formula  symmetry  functional  result
TbPm$_{2}$Cs$_{3}$Se$_{6}$  #12  r2SCAN+rVV10  Tb–Se nearest-neighbor distance 2.90 angstrom; Pm–Se nearest-neighbor distance 2.95 angstrom; Cs–Se nearest-neighbor distance 3.56 angstrom
C$_{15}$H$_{14}$N$_{2}$O$_{2}$  #2  r2SCAN+rVV10  H–O nearest-neighbor distance 0.99 angstrom; H–N nearest-neighbor distance 1.03 angstrom; C–H nearest-neighbor distance 1.08 angstrom; C–O nearest-neighbor distance 1.23 angstrom; C–N nearest-neighbor distance 1.35 angstrom; shortest C–C distance 1.38 angstrom
C24H40N2Si2  P-1  r2SCAN+rVV10  H–C nearest-neighbor distance 1.08 angstrom; N–C nearest-neighbor distance 1.33 angstrom; shortest C–C distance 1.39 angstrom; Si–C nearest-neighbor distance 1.87 angstrom
NiFe$_{3}$N  #63  DFT (r2SCAN)  Fe–N nearest-neighbor distance 1.94 angstrom; Fe–Ni nearest-neighbor distance 2.41 angstrom